Computed values

Q: What does r2SCAN meta-GGA give for N on O's site in amorphous InGaZnO4 of low density (4.75 g/cm³) (at an O site originally bonded to Ga at 1.81 Å, In at 2.05 Å, In at 2.21 Å, Fermi level at the conduction band minimum, against ½N2 and ½O2) (remark: a learned potential made the glass; not checked against measurements, and a related check on crystals missed; one site in one model; may include the glass's own relaxation)?
A: The formation energy at charge +1 is 5.87 eV and the formation energy at charge -1 is 3.76 eV.